{"formula": "baddeleyite-type hafnium(IV) oxide", "case": "hydrogen interstitial, charge 0, spin 1/2, about C1 symmetry, nucleus: O with 1 H at 1.80 Å and 3 Hf at 2.07 to 2.15 Å, 1.8 Å from the atom with the most spin", "xc": "HSE06", "remark": "this charge is never the stable one", "isotropic part of the ¹⁷O hyperfine tensor [MHz]": -74.7, "anisotropic part b of the ¹⁷O hyperfine interaction (A∥ = a_iso + 2b) [MHz]": -23.2, "electric quadrupole interaction constant eQV_zz/h of O-17 [MHz]": 1.19, "EFG asymmetry (V_xx − V_yy)/V_zz": 0.89, "Voronoi spin population of the atom [electrons]": 0.138, "l = 0 projected spin population in the atom's PAW sphere [electrons]": 0.009}